Calculated properties

According to HSE06+D3(BJ)//r²SCAN+rVV10, a supported Zn_4 cluster on bare GaAs(110) (most stable structure located, not reacted with the substrate) (remark: the same calculation in r2SCAN+rVV10 missed its lab check; the flat form isn't level) has a per-atom dissociation energy of the supported cluster into isolated adatoms of -0.01 eV, a mean adsorption energy per atom relative to free atoms (positive = exothermic) of 0.97 eV and a splitting energy into 2-atom + 2-atom adsorbed clusters of 0.18 eV.
According to r²SCAN+rVV10, Pd_4 cluster on β-Si$_{3}$N$_{4}$(10$\bar{1}$0) with 4.5 NH$_{2}$ and 4.5 NH groups per nm² (most stable structure located, not reacted with the substrate) (remark: this method missed its lab check; may include a change of the surface itself) has a per-atom dissociation energy of the supported cluster into isolated adatoms of 0.81 eV and a detachment energy of one atom to an isolated adatom of 1.67 eV.
According to GGA-PBEsol, cluster of 2 Nb atoms on freestanding single-layer MoS$_{2}$ with one S vacancy per 16 top-layer S sites (most stable structure located, not reacted with the substrate) (remark: the same calculation in r2SCAN+rVV10 missed its lab check; each separated part has a vacancy of its own; rests on an intact structure that is metastable against reacting with the surface; the flat form isn't level) has a per-atom dissociation energy of the supported cluster into isolated adatoms of -0.22 eV and a detachment energy of one atom to an isolated adatom of -0.44 eV.
According to GGA-PBEsol, a 4-atom Nb cluster on monolayer MoSe2 (lowest form found, unreacted with the surface) (remark: the same calculation in r2SCAN+rVV10 missed its lab check) has a per-atom dissociation energy of the supported cluster into isolated adatoms of 2.22 eV and an energy per atom above the bulk-metal reference of 2.80 eV.
At the GGA-PBEsol level, Sb_5 cluster supported on a MoTe$_{2}$ monolayer (most stable structure located, not reacted with the substrate) (remark: the same calculation in r2SCAN+rVV10 missed its lab check) shows a per-atom dissociation energy of the supported cluster into isolated adatoms of 1.97 eV, a detachment energy of one atom to an isolated adatom of 1.46 eV, a mean adsorption energy per atom relative to free atoms (positive = exothermic) of 2.58 eV and a splitting energy into 3-atom + 2-atom adsorbed clusters of 2.37 eV.
According to RPBE, a 2-atom Re cluster on Mo(110) (lowest form found, unreacted with the surface) (remark: the same calculation in r2SCAN+rVV10 missed its lab check) has a per-atom dissociation energy of the supported cluster into isolated adatoms of 0.03 eV, a detachment energy of one atom to an isolated adatom of 0.05 eV, an energy per atom above the bulk-metal reference of 1.15 eV and a mean adsorption energy per atom relative to free atoms (positive = exothermic) of 5.89 eV.
According to GGA-PBEsol, Ru_5/θ-TaN(0001) with 1 ML NH occupying the next N sites (most stable structure located, not reacted with the substrate) (remark: the same calculation in r2SCAN+rVV10 missed its lab check; the intact adatom is only metastable; rests on an intact structure that is metastable against reacting with the surface; an idealized termination) has a per-atom dissociation energy of the supported cluster into isolated adatoms of 1.23 eV and a detachment energy of one atom to an isolated adatom of 2.61 eV.
According to RPBE, a 2-atom Pt cluster on Rh(111) (lowest form found, unreacted with the surface) (remark: the same calculation in r2SCAN+rVV10 missed its lab check) has a per-atom dissociation energy of the supported cluster into isolated adatoms of 0.14 eV, a detachment energy of one atom to an isolated adatom of 0.29 eV, an energy per atom above the bulk-metal reference of 0.63 eV and a mean adsorption energy per atom relative to free atoms (positive = exothermic) of 4.19 eV.
At the rev-vdW-DF2 level, a supported Re_3 cluster on bare AlN(10$\bar{1}$0) (most stable structure located, not reacted with the substrate) (remark: the same calculation in r2SCAN+rVV10 missed its lab check) shows a per-atom dissociation energy of the supported cluster into isolated adatoms of 2.06 eV, a detachment energy of one atom to an isolated adatom of 2.62 eV, an energy per atom above the bulk-metal reference of 3.13 eV and a mean adsorption energy per atom relative to free atoms (positive = exothermic) of 4.96 eV.
According to RPBE, Ir2 cluster on Al(111) (most stable structure found, including reactions with the surface) (remark: the same calculation in r2SCAN+rVV10 missed its lab check; it reacts with the surface, and a lower structure may well be missing) has a per-atom dissociation energy of the supported cluster into isolated adatoms of 0.11 eV, an energy per atom above the bulk-metal reference of -1.32 eV and a mean adsorption energy per atom relative to free atoms (positive = exothermic) of 7.85 eV.
According to rev-vdW-DF2, a 3-atom Ir cluster on bare monoclinic ZrO2(-111) (lowest form found, unreacted with the surface) (remark: the same calculation in r2SCAN+rVV10 missed its lab check; rests on an intact structure that is metastable against reacting with the surface) has a per-atom dissociation energy of the supported cluster into isolated adatoms of 1.67 eV, a detachment energy of one atom to an isolated adatom of 2.76 eV, an energy per atom above the bulk-metal reference of 2.77 eV and a mean adsorption energy per atom relative to free atoms (positive = exothermic) of 4.94 eV.
At the r²SCAN+rVV10 level, Fe_3/4H-SiC(0001) with each topmost Si atom capped by one H (most stable structure found, including reactions with the surface) (remark: this method missed its lab check; it reacts with the surface, and a lower structure may well be missing) shows a per-atom dissociation energy of the supported cluster into isolated adatoms of 0.79 eV, an energy per atom above the bulk-metal reference of 2.26 eV and a mean adsorption energy per atom relative to free atoms (positive = exothermic) of 2.62 eV.
According to r²SCAN+rVV10, Mn6 cluster on Cu(100) (most stable structure located, not reacted with the substrate) (remark: this method missed its lab check; a larger cell may hold a lower, longer shape) has a per-atom dissociation energy of the supported cluster into isolated adatoms of 0.33 eV, a detachment energy of one atom to an isolated adatom of 0.55 eV, a mean adsorption energy per atom relative to free atoms (positive = exothermic) of 3.15 eV, a splitting energy into 4-atom + 2-atom adsorbed clusters of 0.65 eV and a splitting energy into 3-atom + 3-atom adsorbed clusters of 0.77 eV.
At the rev-vdW-DF2 level, a 3-atom Pt cluster on bare wurtzite ZnO(10-10) (lowest form found, unreacted with the surface) (remark: the same calculation in r2SCAN+rVV10 missed its lab check; the intact adatom is only metastable; rests on an intact structure that is metastable against reacting with the surface; the flat form isn't level) shows a per-atom dissociation energy of the supported cluster into isolated adatoms of 1.03 eV and a detachment energy of one atom to an isolated adatom of 2.06 eV.
According to rev-vdW-DF2, the Re_6 cluster on a 1T-PtSe$_{2}$ monolayer (most stable structure located, not reacted with the substrate) (remark: the same calculation in r2SCAN+rVV10 missed its lab check; rests on an intact structure that is metastable against reacting with the surface) has a per-atom dissociation energy of the supported cluster into isolated adatoms of 2.87 eV, a detachment energy of one atom to an isolated adatom of 5.08 eV, an energy per atom above the bulk-metal reference of 2.71 eV and a mean adsorption energy per atom relative to free atoms (positive = exothermic) of 5.38 eV.
At the r²SCAN+rVV10 level, a 6-atom Ag cluster on α-cristobalite SiO2(101) with 2.4 OSiMe3 and 2.4 OH per nm² (lowest form found, unreacted with the surface) (remark: this method missed its lab check; an atom lies within the surface; may include a change of the surface itself; includes the cost of raising sunken adatoms to the surface) shows a per-atom dissociation energy of the supported cluster into isolated adatoms of 1.37 eV.
According to RPBE, a 2-atom Sn cluster on Pt(111) (lowest form found, unreacted with the surface) (remark: the same calculation in r2SCAN+rVV10 missed its lab check) has a per-atom dissociation energy of the supported cluster into isolated adatoms of -0.12 eV, a detachment energy of one atom to an isolated adatom of -0.23 eV and a mean adsorption energy per atom relative to free atoms (positive = exothermic) of 4.40 eV.
According to r²SCAN+rVV10, a supported Pt_3 cluster on bare InP(110) (most stable structure found, including reactions with the surface) (remark: this method missed its lab check; an atom lies within the surface; may include a change of the surface itself; it reacts with the surface, and a lower structure may well be missing) has a per-atom dissociation energy of the supported cluster into isolated adatoms of 0.56 eV.
According to HSE06+D3(BJ)//r²SCAN+rVV10, a supported Bi_6 cluster on bare MgO(100) (most stable structure located, not reacted with the substrate) (remark: the same calculation in r2SCAN+rVV10 missed its lab check) has a per-atom dissociation energy of the supported cluster into isolated adatoms of 1.70 eV, a mean adsorption energy per atom relative to free atoms (positive = exothermic) of 2.39 eV and a splitting energy into 4-atom + 2-atom adsorbed clusters of 1.22 eV.
At the GGA-PBEsol level, 2-atom Ir cluster on Cl-covered Si(100)-(2×1), each dimer atom bearing one Cl (most stable structure found, including reactions with the surface) (remark: the same calculation in r2SCAN+rVV10 missed its lab check; an atom lies within the surface; the lowest form lies wholly beneath the top layer; it reacts with the surface, and a lower structure may well be missing) shows a per-atom dissociation energy of the supported cluster into isolated adatoms of 0.73 eV and an energy per atom above the bulk-metal reference of 0.62 eV.
At the r²SCAN+rVV10 level, In4 cluster on Ir(111) (most stable structure located, not reacted with the substrate) (remark: this method missed its lab check; a larger cell may hold a lower, longer shape) shows a per-atom dissociation energy of the supported cluster into isolated adatoms of 0.08 eV, a detachment energy of one atom to an isolated adatom of 0.12 eV, a mean adsorption energy per atom relative to free atoms (positive = exothermic) of 3.75 eV and a splitting energy into 2-atom + 2-atom adsorbed clusters of 0.21 eV.
According to GGA-PBEsol, a supported Zn_6 cluster on bare RuAl(110) (most stable structure located, not reacted with the substrate) (remark: the same calculation in r2SCAN+rVV10 missed its lab check; a larger cell may hold a lower, longer shape) has a per-atom dissociation energy of the supported cluster into isolated adatoms of 0.14 eV, a detachment energy of one atom to an isolated adatom of 0.25 eV, an energy per atom above the bulk-metal reference of -0.50 eV, a mean adsorption energy per atom relative to free atoms (positive = exothermic) of 2.08 eV, a splitting energy into 4-atom + 2-atom adsorbed clusters of 0.34 eV and a splitting energy into 3-atom + 3-atom adsorbed clusters of -0.12 eV.